Calculated properties

When the recoil ejection of NH from the surface of β-Si3N4(0001) with NH2 and NH coverages of 6.0 and 6.0 nm⁻² (kick along the outward normal to the group NH as a whole, which has 2 N-Si bonds to the surface and whose N lies 2.35 Å below the highest atom, 1.50 nm² cell at 0 K, one trajectory after a recoil of 11.26 eV) is calculated with r2SCAN molecular dynamics, the normal kinetic energy of NH at 4.62 fs is 9.13 eV, the normal kinetic energy of NH at 10.01 fs is 5.63 eV, the normal kinetic energy of NH at 16.68 fs is 3.20 eV, the normal kinetic energy of NH at 25.04 fs is 2.07 eV, the normal kinetic energy of NH at 35.51 fs is 1.36 eV and the normal kinetic energy of NH at 50.56 fs is 0.67 eV.